Computed values

DD-PBE0 on HSE06 geometries gives a nearest-neighbor B_Si–F_O pair in hafnon (HfSiO4) (charge +1, spin 1/2, about Cs symmetry, nucleus: Hf with 8 O at 2.04 to 2.38 Å, 2.38 Å from the atom with the most spin) (remark: the isotropic part lacks core polarization) a ¹⁷⁷Hf isotropic hyperfine parameter a_iso of -8.03 MHz and a ¹⁷⁷Hf anisotropic hyperfine parameter b (A∥ = a + 2b) of -0.55 MHz.
B3LYP-D4/C-PCM with no outer waters predicts that [Mo(C2O4)(OH)2(H2O)2](aq) (distorted octahedral, triplet, ligand bound by 2 carboxyl O; ligand, in any protonation state: oxalate) has a highest harmonic vibrational frequency of 3815 1/cm.
rev-vdW-DF2 gives MoBr4 on Si-terminated tetragonal MoSi2(112) in the presence of preadsorbed bromine (6.5 × 10¹⁴ atoms/cm²) (simulation cell of 1.24 nm² in the surface plane) (remark: the surface itself rearranges; the layer has a lower arrangement that the search missed) a d(Mo–Br) in the adsorbate of 2.38 Å.
HSE06 predicts that a vanadium dopant on an Al site in ordered Sc0.125Al0.875N [Cm, #8] (ordered-alloy cell, site 2a, N coordination number 4, mean interatomic distance to these N atoms 1.91 Å) (remark: less sure for a partly filled d or f shell; the host's gap may be too narrow; this method missed its lab check) has a (+2/+1) charge transition level above the VBM of 1.43 eV, a (+2/+1) charge transition level below the CBM of 3.91 eV, a (+1/0) charge transition level above the VBM of 2.46 eV, a (+1/0) charge transition level below the CBM of 2.89 eV, a (0/-1) charge transition level above the VBM of 4.27 eV and a (0/-1) charge transition level below the CBM of 1.08 eV.
DD-r2SCAN gives a nearest-neighbor N_O–V_Zn pair in InGaZnO4 [P2/m, #10] (ordered cation arrangement, O site bonded to 2 Ga and 2 Zn at 1.99 Å on average, net magnetization 2 μB (q = +1), 1 μB (q = 0)) (remark: one charge is never the lowest (negative U)) a mass-weighted lattice relaxation ΔQ between the +1 and 0 charge states of 3.05 amu^½ Å and a maximum atomic displacement between charge states +1 and 0 of 0.17 Å.
BEEF-vdW on rev-vdW-DF2 geometries gives an ordered monolayer of the phosphonic acid C8H19O3P (R-PO(OH)2 → RPO3H* + ½ H2, R = octyl) on bare (111)-oriented nickel surface (grafting density 3.21 molecules/nm², 1 per simulation cell) (remark: not checked against measurements) a reaction energy per molecule relative to the uncoated surface and gas-phase molecules (negative = favorable) of -1.55 eV and a substrate workfunction (WF) before SAM deposition of 5.28 eV.
rev-vdW-DF2//r2SCAN+rVV10 gives the ligand transfer F* + BCl3 → Cl* + BFCl2, which hands Cl to a top La atom (originally bonded to 9 F; already with 1 Cl in place of as many F) on (0001) LaF3 surface (lateral cell area of 1.33 nm²) (remark: r2SCAN+rVV10 missed its lab check on barriers; a lower path may exist; other bonds change too) an activation energy from the adsorbed state of 0.56 eV, a TS energy relative to separated reactants of -0.47 eV and a reverse barrier height referenced to the adsorbed products of 0.46 eV.
LAK with a full core hole on r2SCAN geometries gives an O atom (neighbours Ga at 1.85 Å (which has 4 O), Ga at 1.87 Å (5 O), Ga at 1.93 Å (5 O)) in amorphous In-Ga oxide (In:Ga = 1:5) (defect-free, quenched sample 3, 1 eV broadening, energy scale calibrated to ZnO's measured peak) (remark: such values missed their lab check; a learned potential made the glass) an E_onset (O K-edge, σ = 0.25 Mb) of 533.04 eV, a center of gravity of the O K-edge absorption from 528 to 548 eV of 538.85 eV, a photon energy of the 1st of 2 absorption maxima at the oxygen K edge of 535.1 eV and an energy of the 2nd of 2 peaks in the O K-edge XANES of 537.6 eV.
ωB97M-V/C-PCM//B3LYP-D4 predicts that the aqueous-phase oxidation of Ga(OH)2(H2O)-AsH2 (a model cluster for GaAs) with H2O2 at the Ga-As bond (1 further explicit water, etchant at 1 mol/L, a third alternative to the lowest path found, one-step oxidation) (remark: this method missed its lab check; a closed shell was kept, though an open one is lower; the metal has fewer neighbors than in many solids, so may react far more easily than its film; the metal may hold too few waters; ωB97M-V's barriers on metals are below measured ones) has a Gibbs free energy of activation ΔG‡ at 25 °C for the greatest climb from the reactants or any previously reached minimum of 137.1 kJ mol⁻¹.
HSE06 ΔSCF on r2SCAN geometries gives a Zn atom (neighbours O at 2.03, 2.04, 2.21 and 2.40 Å; H at 1.58 Å; nearest metal Zn at 2.68 Å; 1.58 Å from the defect) at two interstitial H from a split H2 (charge 0; as one H on metal and a hydroxyl; the metals nearest to either H are Zn at 1.6 Å, In at 2.7 Å, In at 2.8 Å, Zn at 2.8 Å and In at 3.1 Å) in amorphous mixed oxide of indium, gallium and zinc in the atomic proportions 2:1:2 (remark: not checked against measurements; a learned potential made the glass) a zinc 2p core-level binding energy minus its mean value in the film without defects of 0.14 eV.
TASK predicts that an O vacancy near the interface of nitrided SiO2 on 4H-SiC(11-20) (interface 1, depth 4.6 Å into a-SiO2, 2 silicon neighbors) (remark: one site in one model; one charge is only metastable; the same calculation in HSE06 missed its lab check) has a thermodynamic transition level ε(+2/0) relative to the 4H-SiC valence band maximum of -0.72 eV and a thermodynamic transition level ε(+1/0) relative to the 4H-SiC valence band maximum of -1.87 eV.
r²SCAN predicts that InP (F-43m) with Ca on 6.25% of the In sites (1.2×10²¹ cm⁻³) (periodic array of neutral dopants, at the undoped r2SCAN+rVV10 lattice, no spin-orbit coupling) (remark: not checked against measurements) has a height of the valence-band maximum (VBM) above the Fermi energy of 0.206 eV and an E_CBM − EF of 1.445 eV.
LAK with a full core hole on r2SCAN geometries gives the O atom (of those within 4 Å) whose 1s level changes most at an O vacancy (charge 0) in amorphous mixed oxide of indium, gallium and zinc in the atomic proportions 4:1:1 (remark: such values missed their lab check; a learned potential made the glass; some sites may ionize in a larger cell; some sites aren't minima in HSE06; some sites include a lasting rearrangement of the glass) a mean O K-edge absorption onset over 25 sites (cross-section threshold 0.25 Mb, 1 eV broadening, calibrated to the measured ZnO peak) of 531.45 eV, an O K-edge XANES onset energy (minimum across 25 sites, 0.25 Mb cross-section criterion, 1 eV broadening, energy scale aligned with the measured ZnO peak) of 530.55 eV, a maximum O K-edge absorption onset over 25 sites (cross-section threshold 0.25 Mb, 1 eV broadening, calibrated to the measured ZnO peak) of 532.33 eV, a standard deviation (1σ) of the O K-edge absorption onset over 25 sites of 0.55 eV, a mean O K-edge onset energy of the 4 sites coordinated by 2 In and 1 Ga (at a cross section of 0.25 Mb, 1 eV broadening, aligned to the experimental ZnO peak) of 531.84 eV and a mean O K-edge onset energy of the 3 sites coordinated by 2 In and 1 Zn (at a cross section of 0.25 Mb, 1 eV broadening, aligned to the experimental ZnO peak) of 530.97 eV.
PBEsol ΔSCF on r2SCAN+rVV10 geometries gives an N atom (bonded to 2 C, and to Zn of the surface) of intact adsorbed pyridine on bare zinc-blende ZnS(110) (surface coverage 0.82 nm⁻²) (remark: not checked against measurements; less sure, as electrons probably drifted into a level that the hole pulls down) a N 1s chemical shift relative to N bonded to 2 C in gas-phase C5H5N of 0.56 eV.
optB88-vdW//rev-vdW-DF2 gives the splitting of surface-bound NO into adsorbed nitrogen and oxygen atoms on Ir(100) (remark: the same calculation in rev-vdW-DF2 missed its lab check) a transition-state energy relative to the adsorbed reactant of 0.26 eV.
B3LYP-D4/C-PCM with no outer waters gives aqueous [WCl(OH)4(H2O)]⁻ (octahedral, triplet) a highest harmonic vibrational frequency of 3821 1/cm.
r²SCAN gives a Mg_Ti center in TiSi2 [Cmcm, #63] a QTAIM atomic charge q(Mg) of 1.65 e, a μ(Mg) of 0 μ_B, a defect relaxation volume of 6.0 Å^3, a d_min(Mg-Si) of 2.61 Å and a d_min(Mg-Ti) of 3.26 Å.
r2SCAN on HSE06 geometries gives a nearest-neighbor Ti_Hf–Y_Zr pair in ordered Hf0.5Zr0.5O2 [Pc, #7] (polar orthorhombic phase, Hf and Zr in alternate (001) planes, charge 0, spin 1/2, about C1 symmetry, nucleus: O with 2 Hf at 2.02 to 2.19 Å and 1 Zr at 2.16 Å, 4.96 Å from the atom with the most spin) (remark: a lower, rearranged state exists; in a test radical the isotropic part was over 25% off the all-electron value) an isotropic hyperfine interaction with the oxygen-17 nucleus of -6.09 MHz and a ¹⁷O anisotropic HFCC A_aniso (A∥ = A_iso + 2A_aniso) of -5.31 MHz.
PBEsol ΔSCF on r2SCAN+rVV10 geometries gives a C atom (in C5HF6O2; bonded to 3 F and C; one of 2 alike) of reacted hexafluoroacetylacetone (enol) (split into C5HF6O2 (on Hf) and H (on O)) on hydroxylated monoclinic HfO2(-111), with 2.3 terminal OH, 2.3 bridging OH and 2.3 H2O per nm² (coverage 0.76 per nm²) (remark: not checked against measurements; other products may be lower) a C 1s binding energy shift referenced to gas-phase 1,1,1,5,5,5-hexafluoro-2,4-pentanedione (C bonded to 3 F and C), mean over 2 such atoms of -1.58 eV.
r2SCAN+rVV10 predicts that the etch step (*O)3Si(OH) + H2O(g) + H2O(g) → (*O)2Si(OH)2 + *OH + H2O(g) (H2O breaking the Si-O back bond, with a second H2O as the proton's relay) on SiO2 (amorphous, free surface OH: 1.4 nm⁻²) (scission of the 1.66 Å bond at the Si with starting Si-O bonds of 1.62, 1.63, 1.65 and 1.66 Å, in-plane cell area 1.45 nm²) (remark: this method missed its lab check on barriers; one patch of a glass that a learned potential made; one site of one small amorphous model; the barrier may be largely the molecule's release from another site; the surface is metastable, as it has a lower form) has an activation energy from the adsorbed state of 0.41 eV, a barrier height relative to the separated reactants of -1.03 eV, a reverse activation barrier with respect to the adsorbed final state of 1.26 eV and a max(E_later − E_earlier) over all pairs of states on the reaction pathway, desorption included of 0.51 eV.
r2SCAN+rVV10 predicts that the reaction Zr* + 4 F* + 2 HI(g) → Zr vacancy + ZrF2I2(g) + 2 HF(g) at a top Zr atom (originally bonded to 6 F) on ZrF4 in the amorphous phase (lateral cell area of 1.39 nm²) (remark: this method missed its lab check on which materials etch; one site of one small amorphous model) has an overall reaction energy per removed atom of 3.58 eV.
r²SCAN gives a Ga atom (bonded to 5 O; 3.68 Å from the defect) at interstitial H (charge -1; as H on metal; nearest metals Ga at 1.6 Å, Ga at 2.1 Å, Ga at 2.5 Å, Ga at 3.0 Å and Ga at 3.7 Å) in amorphous oxide of Ga and Zn in the atomic ratio 5:1 (remark: not checked against measurements; a learned potential made the glass; usually not the lowest form at this charge; includes a lasting rearrangement of the glass; without the cell's charged background, about 0.2 eV higher per unit of positive charge; with the core hole its sign may differ) an initial-state contribution to the Ga 1s binding energy shift from the average over Ga atoms in the defect-free film of -0.10 eV and an initial-state chemical shift of the Ga 1s XPS binding energy from the same atom's defect-free value of -0.14 eV.
PBE0-D3(BJ)//ωB97X-D3(BJ) predicts that the reactant adduct in the vapor-phase protolysis step ScCl2I + HI → ScClI2 + HCl (S = 0) (remark: not checked against measurements) has a H − H(separated reactants) at 298 K of -59.1 kJ mol⁻¹.
HSE06 gives an added Cl atom (bonded to 2 Si at 2.12 to 2.20 Å with an angle of 102°; 1.9 Å into the amorphous SiO2 from the interface) at an N vacancy with added Cl (charge +2; 1.9 Å into the amorphous SiO2 from the interface) in a stack of SiO2 film on Si3N4 (remark: one small model of the interface; atoms move off their sites) a net charge on Cl from ground-state IAO population analysis of -0.09 e.